[rev-vdW-DF2] clean Si(001)-2×1, band of the symmetric Si-H stretch of SiH2 bonded to Ge and Si (mixed with the Si-H stretch of SiH3 bonded to Si; one mode per cell) at the reacting site after the step Si2H6(g) → Si2H5* + H* (at neighbouring atoms of two dimers in one row (bare Si and bare Ge)), 2.4 nm² cell (remark: not checked against measurements; the product may have lower forms): absolute IR intensity A per cell (E-field perpendicular to the surface) = 5.5 km/mol
[r2SCAN-D4//ωB97X-D3(BJ)] GaCl2⁻ formation through loss of neutral PH3 in DEA to gaseous GaCl2(PH3) (remark: not checked against measurements): thermochemical threshold at 0 K = -2.43 eV
[ωB97M-V/C-PCM//B3LYP-D4] aqueous oxidation of the Si-As bond of SiH2(OH)-AsH2 (a cluster model of arsenic-doped silicon) by peracetic acid, with 3 extra water molecules treated explicitly, 1 mol L⁻¹ etchant, oxidation via a multistep mechanism (remark: this method missed its lab check): ΔGRC relative to isolated reactants (T = 25 °C) = 22.8 kJ mol⁻¹, Gibbs energy of the first transition state relative to the separated reactants (As-O forms and O-O breaks, 25 °C) = 98.3 kJ/mol, Gibbs energy of the first intermediate relative to the separated reactants (with the bond whole after the oxidant has split, 25 °C) = -210.2 kJ/mol, Gibbs energy at 25 °C of the second transition state, where the silicon–oxygen bond forms, referenced to infinitely separated reactants = -190.4 kJ mol⁻¹, Gibbs energy of the second intermediate relative to the separated reactants (adduct after the oxidant has split, 25 °C) = -229.9 kJ/mol, Gibbs free energy change from the isolated reactants to transition state 3 (silicon–arsenic bond scission) at 25 °C = -215.9 kJ mol⁻¹
[r2SCAN+rVV10] a stack of α-In2Se3-type In2S3 (fourfold side down), α-In2Se3-type In2S3 (fourfold side up) and α-In2Se3-type In2S3 (fourfold side up) (bottom to top) in AbBcA BaCcB CbAaC stacking, sites lettered from the bottom, anions in capitals (remark: not checked against measurements; rough, as the gap is nearly or fully closed): binding energy per interface between layers = 16.14 meV/Å², dipole potential step (upper vacuum relative to lower vacuum) = 1446.8 mV, OOP 2D polarization (positive when pointing up) = 12.81 pC/m
[HSE06 ΔSCF on r2SCAN+rVV10 geometries] zinc-blende ZnS(110), with one H2S for each top Zn, a third of them split into SH and H, surface S atom (bonded to Zn, and to Mo of the adsorbate; accepting 2 H bonds from S; 0.2 Å below the adsorbate-free surface's top heavy atom) beside the adsorbed product of the step S-H* + MoO2Cl2 → S-MoO2Cl* + HCl, adsorbed at an areal density of 0.82/nm² (remark: its lab check passed, but had no case like this; the surface is metastable, as it has a lower form; the product may have lower forms): S 2p3/2 core ionization energy (relative to the vacuum level of the surface with no adsorbate, calibrated using one experimental peak) = 166.68 eV, EB(S 2p3/2) − EB(substrate S 2p3/2) = 0.32 eV
[optB86b-vdW] parallel bilayer of ZrS2 on GaSe in AbbA AbC stacking, stacking sequence read from the bottom up, capital letters denote anions, lattice-matched by strain (remark: not checked against measurements; sensitive to the choice of valence shells): ΔE relative to the AbbA BcA configuration = 69.79 meV per unit cell, spacing of the atomic planes bounding the van der Waals gap = 3.621 Å
[r2SCAN+rVV10] tetragonal (P42/nmc) ZrO2 with Y on 6.25% of the cation sites and Nb on 6.25% of the cation sites, clamped to the polar phase's (001) plane at -2% biaxial strain, in its own lowest orientation, one quasi-random Zr28Y2Nb2O64 cell: density ρ = 6.109 g/cm3, effective polar phonon frequency = 235 1/cm
[HSE06 on r2SCAN geometries] amorphous phase of InGaZnO4 (3 K/ps quench), H atom (neighbours Ga at 1.66 Å (which has 3 O), In at 1.98 Å (5 O); nearest O at 2.63 and 2.69 Å) at an O vacancy holding two H (charge 0; as two H on metals; the missing O was bonded to 2 In and 1 Ga; nearest metals Ga at 1.9 Å, In at 2.0 Å, In at 2.5 Å, Zn at 3.1 Å and Ga at 3.4 Å) (remark: such values missed their lab check, which had only other elements; a learned potential made the glass): C_Q(²H) = 0.071 MHz, asymmetry parameter η of the electric field gradient tensor = 0.33
[HSE06 ΔSCF on r2SCAN+rVV10 geometries] fluorinated α-Al2O3(0001), with 15.3 bridging F per nm², O atom (bonded to F and 2 Al of the surface) of reacted atomic O (turned into FO (with F from the slab, on Al)), coverage 0.73 per nm² (remark: not checked against measurements; other products may be lower; less sure, as electrons probably drifted into a level that the hole pulls down): XPS chemical shift of O 1s vs. O bonded to 2 H in H2O(g) = 0.89 eV
[BEEF-vdW on rescaled rev-vdW-DF2 geometries] single Ta dopant replacing a host atom 4.6 Å under the W(100) surface (remark: the same calculation in rev-vdW-DF2 missed its lab check on pure metals): formation energy of substitutional Ta on the W site (referenced to the elemental solids) = -0.27 eV
[ωB97M-V/C-PCM//B3LYP-D4] wet-etch step in which HCl in water breaks the Nb-O bond of the Nb2O5 cluster model NbO(OH)2-ONbO(OH)2, extra explicit H2O: 3, etchant: 1 mol/L, preassociated, pathway: metal binds incoming ligand first (remark: this method missed its lab check; the change with temperature is unreliable; the metal has fewer neighbors than in many solids, so may react far more easily than its film; the metal may hold too few waters; ωB97M-V's barriers on metals are below measured ones; forms with a further bridge, which can be much lower, were left out): log10 of the pseudo-first-order Eyring rate constant per bond in s⁻¹ at 80 °C and 1 mol/L preassociated etchant = 0.9
[PBEsol ΔSCF on HSE06 geometries] Si3N4/Al0.25Ga0.75N stack with interfaces on the polar Al0.25Ga0.75N faces, N atom (bonded to 1 H at 1.02 Å and 3 Si at 1.79 to 1.90 Å; 3.5 Å from the defect's centre; 3.2 Å into the amorphous Si3N4 from the interface at the metal face (0001) of Al0.25Ga0.75N) at an N vacancy (charge -1; 3.4 Å into the amorphous Si3N4 from the interface at the metal face (0001) of Al0.25Ga0.75N) in a stack (remark: atoms' shifts narrowly missed their lab check; one small model of the interface; includes this model's interface dipole): N 1s CLS vs. the mean BE in the defect-free Al0.25Ga0.75N interior = 1.80 eV, nitrogen 1s chemical shift excluding final-state screening, referred to the average photoemission line inside the Al0.25Ga0.75N without the defect = 0.94 eV, screening contribution to the N 1s core-level shift, referenced to the average inside the Al0.25Ga0.75N without the defect = 0.86 eV
[r2SCAN+rVV10] TiN (100), bare, inhibitor layer of 1,3-dimethylimidazol-2-ylidene (bound by IMe → C5H7N2* + ½ H2), grafting density 0.6 molecules/nm², 1.78 nm² simulation cell: average carbon–titanium distance for the bonds that attach the adsorbate to the surface = 2.23 Å, mean Bader charge of the largest adsorbed fragment of a molecule = -0.56 e, Δμ per cell vs. the uninhibited surface (positive for positive end outward) = 0.34 e Å
[r2SCAN+rVV10] Cu2O(100) with 5.6 bridging OH/nm² (model of native copper oxide), reaction O-H* + Ru(EtCp)2 → O-Ru(EtCp)* + EtCpH (Ru(EtCp)2 = bis(ethylcyclopentadienyl)ruthenium), 1.43 nm² supercell (remark: this method missed its lab check on barriers): ΔE‡ (from the adsorbed state) = 2.15 eV, ETS − E(separated reactants) = 1.04 eV
[ωB97X-D3(BJ)] gaseous CFCl2⁺, singlet, cation of: dichlorofluoromethyl radical: zero-point energy EZP = 0.290 eV
[r2SCAN+rVV10] Ca/Hf co-substituted wurtzite AlN with cation-site fractions of 8.33% Ca and 8.33% Hf, (0001) film, εxx = εyy = +2%, single SQS cell (Al40Ca4Hf4N48) (remark: not checked against measurements): ε11^S (static, ⊥ c) = 9.07, κ33 (static, fixed strain) = 11.61
[harmonic transition-state theory on optB88-vdW//rev-vdW-DF2] the reaction HCl* + O* → OH* + Cl* on Si-terminated CoSi2(111) (remark: the same calculation in rev-vdW-DF2 missed its lab check on barriers): log10 of the forward rate constant in s⁻¹ at 200 °C, per site at unit coverages = 12.6, log10 of the forward rate constant in s⁻¹ at 300 °C, per site at unit coverages = 12.7, log10 of the forward rate constant in s⁻¹ at 400 °C, per site at unit coverages = 12.8, log10 of the reverse rate constant in s⁻¹ at 300 °C, per site at unit coverages = 3.2
[PBEsol] amorphous SiO2 with 4.1 OH/nm², band of the antisymmetric Si-O stretch of O bonded to two Si (the lower in wavenumber of 2 such; one mode per cell) at the reacting site after the step O-H* + O-SiCl3* → (O)2SiCl2* + HCl (earlier: SiCl4 binds at O-H and loses Cl as HCl), cell area 1.5 nm² (remark: one small patch, and a learned potential made the glass; the product may have lower forms): mean bond distance of the stretching bonds = 1.657 Å
[HSE06 on r2SCAN geometries (VASP)] hexagonal carborundum (No. 186), S occupying the Si lattice site at a (4,4)-type quadruple Shockley fault lying in the (0001) plane, 4H, Zhdanov sequence towards the Si face, q = 0 (remark: not checked against measurements; a lower structure may be missing): stacking-fault segregation energy (site closest to the fault plane, bulk k-site reference, negative if favorable) = 0.017 eV, segregation energy at the most favorable site near the fault (relative to the bulk cubic site, negative if bound) = -0.085 eV
[transition-state theory with Eckart tunneling on ωB97M-V//ωB97X-D3(BJ)] the gas-phase silylation RhH(CO)4 + Si2H6 → Rh(SiH3)(CO)4 + SiH4 (remark: not checked against measurements): log10 rate constant (cm3 molecule-1 s-1, 100 °C, high-P limit) = -45.0, log10 rate constant (cm3 molecule-1 s-1, 200 °C, high-P limit) = -38.5, log10 rate constant (cm3 molecule-1 s-1, 300 °C, high-P limit) = -34.3, log10 rate constant (cm3 molecule-1 s-1, 400 °C, high-P limit) = -31.3
[r2SCAN+rVV10] a-Si3N4 surface bearing 4.3 NH2 groups and 4.3 NH groups per nm², (1-ethyl-1,4-cyclohexadiene)(ethylbenzene)ruthenium adsorbed on a full inhibitor layer of acetylacetone (enol) (bound by Hacac + NH2* → C5H7O2* + NH3; 3.4 per nm²), 1.16 nm² supercell (remark: crowded by its periodic images; one patch of a glass that a learned potential made; the slab has a lower form): shortest H(molecule)–H(inhibitor) distance = 2.02 Å, height of the precursor Ru atom above the topmost heavy atom of the undisturbed layer = 2.4 Å, net QTAIM (Bader) charge of the adsorbed species = 0.01 e
[PBEsol ΔSCF on r2SCAN+rVV10 geometries] adsorbate-free Ru(0001), F atom (in F3S; bonded to S; F-S 1.63 Å; one of 2 alike) of reacted SF4 (split into F3S (on Ru) and F (on Ru)), adsorbed at an areal density of 0.99/nm² (remark: its lab check passed, but had no case like this; other products may be lower): F 1s core-electron binding energy (CEBE) from EF on a scale anchored to one measured line = 684.73 eV
[r2SCAN+rVV10] AlMe2Cl adsorbed on hydroxylated bixbyite Y2O3(111), with 3.1 bridging OH per nm², coverage 0.52 per nm², intact: minimum Cl-Y distance between adsorbate Cl and surface Y = 2.88 Å, minimum Al-O distance between adsorbate Al and surface O = 1.77 Å, maximum change in Al–Cl bond length upon adsorption = 0.206 Å, maximum change in Al–C bond length upon adsorption = 0.040 Å
[r2SCAN+rVV10] initially clean bixbyite In2O3(111) after adsorption of 1.7 HF/nm², 1.78 nm² surface cell: E_VBM − E_vac of the slab = -6.16 eV, LUMO energy of the slab with respect to the vacuum level = -4.76 eV